Compound  Space group  Functional  Remark  Relative total energy (F222 phase taken as zero) [meV/atom]
PbSn  R-3m  GGA-PBEsol  doubtful  -48.69